Simulation summary

cubic NiWMoAl in F-43m | DFT-PBEsol | room-temperature resistivity 30 micro-ohm cm
trigonal InAuPdSn in P3m1 | DFT-r2SCAN | direction-averaged ρλ 9.539 10⁻¹⁶ Ω m² | basal-plane resistivity scaling figure of merit (ρ0λ) 8.592 10⁻¹⁶ Ω m² | ρλ along the c-axis 12.24 10⁻¹⁶ Ω m² | Poisson's ratio from the Hill-averaged bulk and shear moduli 0.402